{"formula": "La3Si6N11", "sg": "P4bm", "xc": "r2SCAN shifted to the HSE06 gap", "n(E ⊥ c) at 589 nm": 2.27, "refractive index n_c at 589 nm": 2.21}
{"formula": "Bi2ScInO6", "sg": "R3, rhombohedral", "xc": "r2SCAN shifted to the HSE06 gap", "n(E ⊥ c) at 589 nm": 2.36, "refractive index n_c at 589 nm": 2.30}
{"formula": "Tl3ThCl7", "sg": "Cm, monoclinic", "xc": "r2SCAN shifted to the HSE06 gap + SOC", "RI at 589 nm (along b)": 2.01, "refractive index at 589 nm in a direction 22° from the a axis": 2.03, "refractive index (589 nm, 42° from c)": 2.04}
{"formula": "Bi2ZnSe4", "sg": "C2/m, monoclinic", "xc": "r2SCAN+rVV10 shifted to the HSE06 gap", "refractive index (589 nm, 3° from c)": 4.50, "RI at 589 nm (almost normal to the bc plane)": 4.88, "RI at 589 nm (along b)": 5.29}
{"formula": "LiNiPaS3", "sg": "P21/m, monoclinic", "xc": "r2SCAN shifted to the HSE06 gap", "refractive index (589 nm, 4° from c)": 3.21, "RI at 589 nm (almost normal to the bc plane)": 2.70, "RI at 589 nm (along b)": 3.10}
{"formula": "Bi3SBr7", "sg": "P3m1, trigonal", "xc": "r2SCAN shifted to the HSE06 gap + SOC", "n(E ⊥ c) at 589 nm": 2.94, "refractive index n_c at 589 nm": 2.72}
{"formula": "C11H17ClPd", "sg": "P-1, triclinic", "xc": "r2SCAN+rVV10 shifted to the HSE06 gap", "refractive index at 589 nm in a direction 50° from the a axis": 1.76, "index of refraction at 589 nm along a principal axis tilted 24° from b": 1.87, "refractive index at 589 nm in a direction 40° from the a axis": 1.93}
{"formula": "Rb2YScTe4", "sg": "P2/m", "xc": "r2SCAN shifted to the HSE06 gap + SOC", "refractive index at 589 nm normal to the ab plane": 2.69, "RI at 589 nm (along b)": 3.18, "a-axis refractive index at 589 nm": 3.25}
{"formula": "FeSn3(PO4)6", "sg": "R3, rhombohedral", "xc": "r2SCAN+U shifted to the HSE06 gap", "n(E ⊥ c) at 589 nm": 1.25, "refractive index n_c at 589 nm": 0.36}
{"formula": "magnesium cobalt pyrophosphate", "sg": "P-1, triclinic", "xc": "r2SCAN+U shifted to the HSE06 gap", "refractive index (589 nm, 35° from c)": 1.65, "refractive index at 589 nm in a direction 54° from the a axis": 1.68, "index of refraction at 589 nm along a principal axis tilted 31° from b": 1.69}
{"formula": "BaMo6O10", "sg": "Pnma, orthorhombic", "xc": "r2SCAN+U shifted to the HSE06 gap", "a-axis refractive index at 589 nm": 3.21, "RI at 589 nm (along b)": 3.23, "refractive index n_c at 589 nm": 3.43}
{"formula": "Ca3Cr2(SeO3)6", "sg": "R-3c, rhombohedral", "xc": "r2SCAN+U shifted to the HSE06 gap", "n(E ⊥ c) at 589 nm": 1.95, "refractive index n_c at 589 nm": 1.83}